Simulation summary

r2SCAN+rVV10 gives P substituting for Ge (P_{Ge}) in triclinic ordered GeSe₀.₇₅S₀.₂₅ in P1̄ (an ordered alloy, on the 2i site with 1 S + 2 Se neighbours at a mean 2.53 Å) a distance from the P atom to its nearest neighbour, S (charge +1) of 2.15 Å, a displacement of the P atom from the lattice site (charge +1) of 0.36 Å, a distance from the P atom to its nearest neighbour, Se (charge -1) of 2.32 Å and a displacement of the P atom from the lattice site (charge -1) of 0.83 Å.